Calculated properties

GaP₃ (R3̄m, no. 166); LDA (remark: doubtful: it includes the strain energy of another functional's geometry); formation enthalpy -0.12 eV/atom